Computed values

Task: estimate the r²SCAN result for La$_{4}$O$_{4}$Se$_{2}$S (Amm2).
Answer: strongest infrared line 290 cm-1, strongest infrared line's intensity 2435 km/mol, total infrared intensity 9121 km/mol and highest polar longitudinal frequency 516 cm-1

Q: What does r2SCAN+U and HSE06 give for NaTiF$_{4}$ (Pbcn)?
A: The strongest infrared line is 576 cm-1, the strongest infrared line's intensity is 400 km/mol, the total infrared intensity is 1801 km/mol and the highest polar longitudinal frequency is 691 cm-1.

Task: estimate the r²SCAN result for Ba$_{2}$LaTaO$_{6}$ (R$\bar{3}$).
Answer: strongest infrared line 258 cm-1, strongest infrared line's intensity 2812 km/mol, total infrared intensity 12172 km/mol and highest polar longitudinal frequency 657 cm-1

Task: estimate the r²SCAN result for O3-NaRhO$_{2}$.
Answer: strongest infrared line 510 cm-1, strongest infrared line's intensity 1491 km/mol, total infrared intensity 1806 km/mol and highest polar longitudinal frequency 621 cm-1

Q: What does r²SCAN give for Cu$_{3}$VTe$_{3}$Se (R3m)?
A: The strongest infrared line is 299 cm-1, the strongest infrared line's intensity is 49.7 km/mol, the total infrared intensity is 169 km/mol and the highest polar longitudinal frequency is 331 cm-1.

Task: estimate the r2SCAN and HSE06 result for Gd$_{3}$Y$_{13}$O$_{24}$ (C2).
Answer: strongest infrared line 355 cm-1, strongest infrared line's intensity 4140 km/mol, total infrared intensity 33546 km/mol and highest polar longitudinal frequency 626 cm-1

Task: estimate the r2SCAN+rVV10 and r2SCAN result for GeAsS (Pnna).
Answer: strongest infrared line 346 cm-1, strongest infrared line's intensity 101 km/mol, total infrared intensity 527 km/mol and highest polar longitudinal frequency 415 cm-1

Q: What does r2SCAN+rVV10 and r2SCAN give for Ga$_{4}$SnSb$_{2}$Te (I$\bar{4}$2m)?
A: The strongest infrared line is 214 cm-1, the strongest infrared line's intensity is 247 km/mol, the total infrared intensity is 842 km/mol and the highest polar longitudinal frequency is 244 cm-1.

Task: estimate the r²SCAN result for LiGaW$_{2}$O$_{8}$ (P2/c).
Answer: strongest infrared line 260 cm-1, strongest infrared line's intensity 1428 km/mol, total infrared intensity 11589 km/mol and highest polar longitudinal frequency 989 cm-1

Task: estimate the r²SCAN result for MgGa$_{2}$TeO$_{6}$ (C2/c).
Answer: strongest infrared line 385 cm-1, strongest infrared line's intensity 1237 km/mol, total infrared intensity 7709 km/mol and highest polar longitudinal frequency 792 cm-1

Task: estimate the PBEsol+U result for hexagonal barium cobaltate.
Answer: strongest infrared line 466 cm-1, strongest infrared line's intensity 1075 km/mol, total infrared intensity 3031 km/mol and highest polar longitudinal frequency 670 cm-1

Task: estimate the r²SCAN result for sodium azide (R$\bar{3}$m).
Answer: strongest infrared line 2195 cm-1, strongest infrared line's intensity 1229 km/mol, total infrared intensity 1568 km/mol and highest polar longitudinal frequency 2274 cm-1